Simulation summary

Calculations on the (11-20) facet of CrMoO$_{3}$ (space group R3c, No. 161) with r²SCAN+U yield an E$_{surf}$ of 1.84 J/m2.
Calculations on the (001) surface of Co2Be (space group I4/mmm) with DFT (r2SCAN) yield an E$_{surf}$ of 2.33 J/m2.
Calculations on the (20-3) facet of AgScS$_{2}$ (space group C2, No. 5) with DFT (r2SCAN) (remark: perhaps lowered by a distortion) yield an E$_{surf}$ of 0.51 J/m2.
With DFT (r2SCAN), we obtain for the (11-20) surface of ScMo3Mn2Ru6Ga4 (space group R-3m) an E$_{surf}$ of 2.14 J/m2.
Calculations on the (510) surface of Fe9Co4 (space group I4/m) with DFT (r2SCAN) yield an E$_{surf}$ of 2.67 J/m2.
Calculations on the (001) facet of CoBr$_{2}$ (space group Pnma, No. 62) with r²SCAN+rVV10 yield an E$_{surf}$ of 0.26 J/m2.
With r²SCAN+U, we obtain for the (11-20) surface of La2MgGeO6 (space group R3) an E$_{surf}$ of 1.19 J/m2.
With DFT (r2SCAN), we obtain for the (010) facet of Fe$_{3}$ReO$_{8}$ (space group P1, No. 1) (remark: may be polar) an E$_{surf}$ of 0.42 J/m2.